compound & symmetry & theory & magnetic moment [μB per atom] \\
\hline
Rb3PdF6 & P21/c & DFT (r2SCAN) & 0.00 \\